| Formula | Space group | System | Method | me* [m₀] |
|---|---|---|---|---|
| Mg2Zn3O5 | Imm2 | -1% biaxial strain in the (010) plane | GGA-PBEsol | 0.24 |
| ordered In₀.₂₅Sc₀.₇₅N | No. 187 | [112̄0]–[0001] shear strain: +2.25% | PBE+D3(BJ)-ATM | 0.26 |